DFT results

## Sr3Ag2Ga7 in C2/m, neutral Sr vacancy (20-fold site), 36-atom cell, from the pure elements
r2SCAN+SOC results
remark: doubtful: it includes the strain energy of another functional's geometry
E_form: 2.29 eV

## trigonal AlB2GaN4 in P3m1
PBEsol+D3(BJ) results
theoretical widest DOS gap near the Fermi level EF: 3.067 eV
theoretical highest occupied to lowest unoccupied eigenvalue gap: 3.067 eV